DFT results

Q: What does rev-vdW-DF2 give for the band of the As-H stretch of AsH2 bonded to Ge (the higher in wavenumber of 2 such; one mode per cell) at the reacting site after the step AsH3(g) → AsH2* + H* (at neighbouring atoms of two dimers in one row (bare Ge and bare Ge)) on clean Si(001)-2×1 (2.4 nm² cell) (remark: the product may have lower forms)?
A: The ⟨d⟩ of the stretching bonds is 1.539 angstrom.

Task: estimate the rev-vdW-DF2 result for the band of the C-C stretch of CH3 bonded to C (mixed with the wag of CH2 bonded to C and Si; one mode per cell) at the reacting site after the step O-H* + Si(nPr)Cl3 → O-Si(nPr)Cl2* + HCl on amorphous SiO₂ with 4.1 OH/nm² (supercell cross-section 1.5 nm²) (remark: one small patch, and a learned potential made the glass; the product may have lower forms).
Answer: ⟨d⟩ of the stretching bonds 1.528 angstrom

Task: estimate the PBEsol result for the band of the symmetric Mo-Cl stretch of Cl bonded to Mo (one mode per cell) at the reacting site before the step N-MoCl4* + NH3 → N-MoCl3(NH2)* + HCl (earlier: MoCl5 binds at N-H and loses Cl as HCl; one surface proton had also moved) on β-Si3N4(0001) with 6.0 NH2 and 6.0 NH per nm² (1.5 nm² cell).
Answer: ⟨d⟩ of the stretching bonds 2.334 angstrom

Q: What does rev-vdW-DF2 give for the band of the antisymmetric C-H stretch of CH3 bonded to C (2 modes per cell) at the reacting site after the step EtSH → SEt* + H* (EtSH dissociates at a bond to H) on Ru(0001) with no preadsorbed species (supercell cross-section 1.0 nm²) (remark: the product may have lower forms)?
A: The ⟨d⟩ of the stretching bonds is 1.102 angstrom.

Task: estimate the r²SCAN+rVV10 result for the band of the O-H stretch of hydrogen-bonded OH bonded to two Al (one mode per cell) on amorphous Al₂O₃ with 7.2 OH/nm² (supercell cross-section 1.1 nm²) (remark: one small patch, and a learned potential made the glass).
Answer: ⟨d⟩ of the stretching bonds 0.981 angstrom, Cartesian IFC between the bonded atoms in the bond direction 40.9 eV/Å² and d(H···O) 1.88 angstrom

Task: estimate the rev-vdW-DF2 result for the band of the antisymmetric Ge-H stretch of GeH3 bonded to Si (4 modes per cell) at the reacting site after the step Ge2H6(g) → GeH3* + GeH3* (at the two atoms of one dimer (bare Si and bare Si)) on H/Si₀.₂₅Ge₀.₇₅(001)-(2×1) (covered except at the reacting site) (supercell cross-section 2.5 nm²) (remark: the product may have lower forms).
Answer: ⟨d⟩ of the stretching bonds 1.542 angstrom

Task: estimate the r²SCAN+rVV10 result for the band of the antisymmetric C-H stretch of CH3 bonded to Si (6 modes per cell) at the reacting site after the step O-H* + SiMe3(NMe2) → O-SiMe3* + HNMe2 on Ge(100)-(2×1), with one OH and one H on each dimer, and every OH on the same side of the row (1.3 nm² cell) (remark: the product may have lower forms).
Answer: ⟨d⟩ of the stretching bonds 1.094 angstrom and Cartesian IFC between the bonded atoms in the bond direction 30.0 eV/Å²

Task: estimate the PBEsol result for the band of the O-H stretch of hydrogen-bonded OH bonded to two Hf (the lower in wavenumber of 2 such; one mode per cell) at the reacting site after the step O-H* + HfCl4 → O-HfCl3* + HCl on hydroxylated m-HfO₂(001) with 7.6 bridging OH/nm² (supercell cross-section 1.1 nm²) (remark: the product may have lower forms).
Answer: ⟨d⟩ of the stretching bonds 1.034 angstrom

Q: What does rev-vdW-DF2 give for the band of the symmetric Si-C stretch of CH3 bonded to Si (one mode per cell) at the reacting site after the step O-H* + SiMe3(NMe2) → O-SiMe3* + HNMe2 on In₂O₃(111) (bixbyite, hydroxylated, 3.4 bridging OH/nm²) (supercell cross-section 1.8 nm²) (remark: the product may have lower forms)?
A: The ⟨d⟩ of the stretching bonds is 1.884 angstrom.

Task: estimate the PBEsol result for the band of the antisymmetric C-H stretch of CH3 bonded to C (2 modes per cell) at the reacting site after the step EtSH → SEt* + H* (EtSH dissociates at a bond to H) on Mo(110) with no preadsorbed species (supercell cross-section 1.1 nm²) (remark: the product may have lower forms).
Answer: ⟨d⟩ of the stretching bonds 1.103 angstrom

Task: estimate the PBEsol result for the band of the As-H stretch of AsH bonded to three Al (one mode per cell) at the reacting site after the step AsH2C(CH3)3(g) → AsHC(CH3)3* + H* (at two bonded surface atoms (bare Al and bare As)) on clean AlAs(110) (1.4 nm² cell) (remark: the product may have lower forms).
Answer: ⟨d⟩ of the stretching bonds 1.522 angstrom